DFT results

At the r2SCAN+rVV10 level, cubic KNa₂Sb (Fm3̄m) shows an average Bader volume of K of 22.9 Å³, an average Bader volume of Na of 11.0 Å³ and an average Bader volume of Sb of 67.9 Å³.

At the DFT (r2SCAN) level, tetragonal YRh₄B₄ (P4₂/n) shows a modulus of the boron nuclear quadrupole coupling e²Qq/h of 1.23 MHz and a position of the highest-frequency peak in the boron NQR spectrum of 0.654 MHz.

At the DFT (r2SCAN) level, rhombohedral Bi₆GaO₁₂ (R3̄) shows a bulk modulus B of 103 GPa.

According to r2SCAN+rVV10, tetragonal Li₂TlBr₃ (P4̄m2) has a mean net atomic charge of Li from Bader analysis of 0.89 e, a mean net atomic charge of Tl from Bader analysis of 0.69 e and a mean net atomic charge of Br from Bader analysis of -0.83 e.

According to r2SCAN+rVV10, CaNdInBr6 (P-31c) has a valence-band hole effective mass within the ab plane of 0.83 mₑ and a hole effective mass along the c axis of 0.77 mₑ.

According to DFT (r2SCAN), 193Ir Mössbauer spectroscopy of cubic Ta₆RhIr (Pm3̄) has an isomer shift at Ir nuclei with respect to a metallic Ir absorber of 1.42 mm/s and an iridium quadrupole splitting Δ of 0.00 mm/s.

According to DFT (r2SCAN), Sc2ZnGa9 (P4/mmm) has a Sc 3d PDOS at E_F (states/eV/Sc atom) of 0.56, a Zn 3d PDOS at E_F (states/eV/Zn atom) of 0.020, a Ga 4s PDOS at E_F (states/eV/Ga atom) of 0.12 and a Ga 4p PDOS at E_F (states/eV/Ga atom) of 0.25.

At the DFT (r2SCAN) level, trigonal V₂O₂(CN₂) (P3̄m1) shows an on-site magnetic moment m_V of 1.55 μB.

According to DFT (r2SCAN), AgZn4Al2 (R-3m) has an average Bader volume of Ag of 16.7 Å³, an average Bader volume of Zn of 15.8 Å³ and an average Bader volume of Al of 15.8 Å³.

At the DFT (r2SCAN) level, monoclinic ordered Ga₀.₁₂₅Al₀.₈₇₅N (Cm) shows a per-atom electron population of the occupied N(2p) states of 4.6 and a N 2p-band center vs. VBM (occupied states) of -2.36 eV.

According to DFT (r2SCAN), monoclinic La₅Zn₄ (C2/m) has a d ln M/d ln V of 2.16 and a bulk modulus B of 36.5 GPa.

At the DFT (r2SCAN) level, Ra2YO3Cl (P4/nmm) shows a mean net atomic charge of Ra from Bader analysis of 1.58 e, a mean net atomic charge of Y from Bader analysis of 2.13 e, a mean net atomic charge of O from Bader analysis of -1.48 e and a mean net atomic charge of Cl from Bader analysis of -0.84 e.